Computed values

Ni2LuGe2 (I4/mmm) (r2SCAN-optimized geometry) was studied in r2SCAN, where its product ρλ of resistivity and mean free path (constant mean free path, along a) equals 12.2 ×10⁻¹⁶ Ω m², its product ρλ of resistivity and mean free path (constant mean free path, along c) equals 8.55 ×10⁻¹⁶ Ω m² and its product ρλ of resistivity and mean free path (constant mean free path, from the conductivity's mean over directions) equals 10.7 ×10⁻¹⁶ Ω m².

An O atom (bonded to 2 In and 1 Ga at 1.87 to 2.15 Å) in amorphous InGaO_x (In/Ga = 1/2) (pristine structure from quench run 2) was studied in LAK on r2SCAN geometries (remark: such values missed their lab check; a learned potential made the glass), where its quadrupole coupling C_Q of ¹⁷O equals 3.84 MHz.

Within rev-vdW-DF2, the bond scission of adsorbed CH2C(C)OH that gives CHC(C)OH* and H* on iridium (211) is found to have a C-H distance in the transition state (breaking bond) of 1.41 Å, a magnitude of the transition state's imaginary frequency (rigid slab) of 649 cm-1, a net Bader charge on the adsorbate in the transition state of -0.37 e and a zero-point correction to the forward barrier of -0.08 eV.

Within r2SCAN, glide on (111) with slip vector 1/2[1-10] in Pb (Fm-3m) (remark: not checked against measurements) is found to have a unstable stacking fault energy (relaxed only along the normal) of 106 mJ/m², a fraction of the slip at the energy's maximum (relaxed only along the normal) of 0.5 and a greatest restoring stress (relaxed only along the normal) of 1.04 GPa.